## monoclinic zirconium(IV) oxide, Hf replacing Zr next to Mg replacing Zr (Hf(Zr)–Mg(Zr)), charge -1, spin 1/2, about C1 symmetry, nucleus: Zr with 7 O at 2.03 to 2.25 Å, 2.2 Å from the atom with the most spin
PBEsol on HSE06 geometries results
remark: this charge is never the stable one; the isotropic part is numerically unsure by about 3 MHz; the isotropic part lacks core polarization
⁹¹Zr isotropic hyperfine coupling constant: 9.36 MHz